Calculated properties

According to DFT-r2SCAN, HgSnS₃ (C222₁, orthorhombic) has a cell volume per atom of 27 Å³/atom.